crystal	space group	case	method	remark	result
trigonal CGe₂Si₅	P3m1, trigonal	-	HSE06	-	lowest optical phonon at the zone centre (negative if imaginary) 73.98 cm⁻¹
1T-PdSe2	P-3m1	-	PBEsol	-	lowest optical phonon at the zone centre (negative if imaginary) 112.1 cm⁻¹
ZnCd2C3N6	C2/m	-	r2SCAN	doubtful	electron effective mass 0.70 electron masses
monoclinic MgPbP₂O₈	C2/m, monoclinic	-	PBEsol	-	calculated band gap 1.2 eV
chalcopyrite CdSnSb₂	-	+2.4% (100) biaxial strain, out-of-plane dimension fixed	PET-MAD-S 1.6+D3(BJ) (machine-learned potential)	-	energy relative to the unstrained cell 11.10 meV/atom; mean in-plane stress, positive in tension 2.097 GPa
CsRbY2Se4	P-6m2	-	r²SCANh	-	calculated band gap 2.9 eV
Zr3Ti3CuSe2	P-62m	-	PBEsol+DMFT	-	calculated band gap 0.0 eV
monoclinic Cs₂HOCl	P2₁/m, monoclinic	-	PBEsol	without LO-TO splitting	highest zone-center phonon 3648 cm⁻¹